SiC in F-43m, intrinsic stacking fault (ISF) on (111), in-plane biaxial strain of +2% (positive = tensile), periodic array with 50 Å spacing | TASK on r2SCAN geometries (remark: not checked against measurements; a shift away from the gap comes only from the repetition; not converged with the faults' spacing) | theoretical band gap reduction: 0.003 eV | valence band maximum relative to that of the perfect crystal: 0.019 eV | conduction band offset relative to the perfect crystal (positive upward): 0.016 eV